Computed values

When CaLaAlS<sub>4</sub> (calcium lanthanum aluminum sulfide) (space group P2<sub>1</sub>/m) is calculated with DFT-r2SCAN, the E<sub>f</sub> is -2.03 eV per atom. When a neutral Sb vacancy defect (site 1 of 2) in Al<sub>8</sub>As<sub>5</sub>PSb<sub>2</sub> (space group Cm) (48-atom cell) is calculated with DFT (LDA) (remark: doubtful), the net spin magnetic moment per cell is 0.111 μ_B and the max. atomic spin moment m<sub>s</sub> is 0.077 μ_B. We ran r2SCAN+SOC on the (111) surface of Cu3Sn (space group Pm-3m) (6.6 Å film) (remark: doubtful) and found that its DOS within ~0.2 eV of E<sub>F</sub> is 0.303 states/eV per atom. We ran PBEsol+DMFT on Cu substituting for Al in TaCo2Al (space group Fm-3m) (1 in 8) and found that its maximum PM-phase persistent d-shell moment is 0.493 μ_B and its largest instantaneous d-shell moment m<sub>inst</sub> is 1.457 μ_B. We ran DFT-HSE06 on Sr<sub>2</sub>Au<sub>2</sub>Sb (strontium gold antimonide) (space group P4/mbm) and found that its calculated bandgap is 0.00 eV. We ran DFT-HSE06 on the (110) surface of CuGaGe (copper gallium germanide) (space group F-43m) (8.2 Å film) (remark: doubtful: it includes the strain energy of another functional's geometry) and found that its E<sub>surf</sub> is 0.68 J/m2. We ran DFT (LDA) on an intermetallic Au<sub>4</sub>InSn<sub>2</sub>(010) slab (space group Pbam) (15.6 Å film) (remark: doubtful: it includes the strain energy of another functional's geometry) and found that its E<sub>surf</sub> is 0.78 J/m2. When a Mg-on-Zn substitution in intermetallic La<sub>2</sub>PdZn (space group P2<sub>1</sub>/m) (1 in 8) is calculated with DFT-PBEsol, the DOS within ~0.4 eV of E<sub>F</sub> is 0.984 states/eV per atom. We ran DFT-HSE06 on a neutral Bi-on-Ni antisite (site 3 of 3) in Y4Ni3Bi8 (space group P-4m2) (30-atom cell) (remark: doubtful) and found that its DOS within ~0.4 eV of E<sub>F</sub> is 0.385 states/eV per atom. When a neutral Pd vacancy defect (site 5 of 5) in intermetallic Pd<sub>12</sub>AgSn<sub>3</sub> (space group P4/mmm) (32-atom cell, from the pure elements) is calculated with PET-OMat-S (machine-learned potential), the formation energy E<sub>f</sub> is 1.08 eV. We ran DFT-HSE06 on a Na-on-Al substitution in gamma′-AlPt<sub>3</sub> (1 in 8) and found that its substitution energy is 2.94 eV. When the (110) surface of FePt2Zn (space group P4/mmm) (5.9 Å film) is calculated with rVV10+SOC (remark: doubtful: it includes the strain energy of another functional's geometry), the E<sub>surf</sub> is 1.89 J/m2. When As<sub>2</sub>Co<sub>3</sub>PSc<sub>6</sub> (space group C2) is calculated with DFT-PBEsol, the bulk modulus B is 113 GPa. We ran MS1 on Cl substituting for Br (site 3 of 4) in Sc7CBr12 (space group R3) (1 in 24) (remark: doubtful: it includes the strain energy of another functional's geometry) and found that its substitution energy is -0.46 eV. When intermetallic Pd<sub>2</sub>Ag<sub>2</sub>Al (space group I4/mmm) is calculated with DFT-HSE06 (remark: doubtful: it includes the strain energy of another functional's geometry), the E<sub>f</sub> is -0.60 eV per atom. When a Pd-on-Ir substitution (next to 6 Gd and 3 In) in intermetallic GdIrIn (space group P31m) (1 in 9) is calculated with DFT-HSE06, the DOS within ~0.4 eV of E<sub>F</sub> is 0.522 states/eV per atom, the spin polarization near the Fermi level is 10.69 %, the net spin magnetic moment per cell is 64.76 μ_B and the max. atomic spin moment m<sub>s</sub> is 7.128 μ_B. We ran DFT-r2SCAN on a Co-on-Ru substitution in Ca<sub>2</sub>RuNiGe<sub>2</sub> (calcium ruthenium nickel germanide) (space group P-4m2) (1 in 4) and found that its substitution energy is 0.30 eV. We ran DFT-HSE06 on an intermetallic BaPdZnAl(11-20) slab (space group R3m) (6.5 Å film) (remark: doubtful: it includes the strain energy of another functional's geometry) and found that its E<sub>surf</sub> is 0.69 J/m2. We ran DFT-PBEsol on Co substituting for Cr in NbCrN (space group P4/nmm) (1 in 8) and found that its DOS within ~0.4 eV of E<sub>F</sub> is 0.495 states/eV per atom, its spin polarization near the Fermi level is 2.56 %, its net spin magnetic moment per cell is 1.98 μ_B and its max. atomic spin moment m<sub>s</sub> is 1.240 μ_B. We ran DFT (LDA) on the (100) surface of HfCo2B2 (space group I4/mmm) (6.8 Å film) and found that its electron work function is 4.84 eV. When a freestanding sheet of PbMnBr<sub>4</sub> (lead manganese bromide) (space group P2/m) (3 layers) is calculated with DFT (LDA), the calculated bandgap is 1.93 eV. We ran r2SCAN+rVV10 on an intermetallic TiNi<sub>4</sub>Al<sub>5</sub>(110) slab (space group P4/mmm) (8.0 Å film) (remark: doubtful: it includes the strain energy of another functional's geometry) and found that its E<sub>surf</sub> is 2.01 J/m2. We ran DFT-r2SCAN on a (100) film of Au3Sn4 (about 8 Å thick (on the ordered crystal's own axes), with In for the outermost Sn) and found that its DOS within ~0.2 eV of E<sub>F</sub> is 0.408 states/eV per atom. We ran DFT-r2SCAN on Ge<sub>3</sub>Se<sub>12</sub>SiSn<sub>2</sub> (space group P1) (remark: doubtful) and found that its orientationally averaged effective hole mass (harmonic average) is 0.903 m0.